DFT results

At the r²SCAN+rVV10 level, a NbAu$_2$(10$\bar{1}$0) (P6/mmm)/ZrO$_2$(111) (Fm$\bar{3}$m) stack (remark: this method failed a lab check: work of separation) shows an ideal work of separation (W$_{sep}$) of 1.98 J m⁻². At the r²SCAN+rVV10 level, Pca21 HfO2(110) on Cc Cu2GeS3(010) shows an ideal work of separation (W$_{sep}$) of 1.41 J m⁻², a shortest nearest-neighbor distance across the interface of 1.84 angstrom and an interface dipole of -1.74 eV. At the r²SCAN+rVV10 level, Pnma CaTiO3(010) on R-3m KPrO2(10-14), fit 2 shows an ideal work of separation (W$_{sep}$) of 2.55 J m⁻², a shortest nearest-neighbor distance across the interface of 1.90 angstrom and an interface dipole of 2.93 eV. According to r²SCAN+rVV10, a TiC(100) (Fm$\bar{3}$m)/GdGaO$_3$(001) (Pnma) stack (remark: this method failed a lab check: work of separation) has an ideal work of separation (W$_{sep}$) of 1.64 J m⁻². At the r²SCAN+rVV10 level, an Ag(110) (Fm$\bar{3}$m)/Ni$_3$C(01$\bar{1}$2) (R$\bar{3}$c) stack shows an ideal work of separation (W$_{sep}$) of 2.84 J m⁻², a shortest nearest-neighbor distance across the interface of 2.48 angstrom and a Φ(film) − Φ(substrate) of -0.320 eV. At the r²SCAN+rVV10 level, a Sr$_3$SnO(110) (Pm$\bar{3}$m)/Cu(110) (Fm$\bar{3}$m) stack, coincidence cell 2 shows an ideal work of separation (W$_{sep}$) of 1.29 J m⁻², a shortest nearest-neighbor distance across the interface of 2.90 angstrom and a Φ(film) − Φ(substrate) of -2.66 eV. According to r²SCAN+rVV10, Pmmn CuTe(001) on Pnma TiSi(210) has an ideal work of separation (W$_{sep}$) of 0.485 J m⁻², a shortest nearest-neighbor distance across the interface of 2.85 angstrom and a Φ(film) − Φ(substrate) of -0.109 eV. At the r²SCAN+rVV10 level, an AlP(111)A (F$\bar{4}$3m)/InSe(0001) (P$\bar{6}$m2) stack shows an ideal work of separation (W$_{sep}$) of 0.604 J m⁻², a shortest nearest-neighbor distance across the interface of 2.22 angstrom and an interface dipole of -0.214 eV.